First-principles data

the Sr2PdO3(001) surface [Immm] (6.4 Å film) was studied in DFT (r2SCAN), where its calculated smallest direct gap equals 0.756 eV.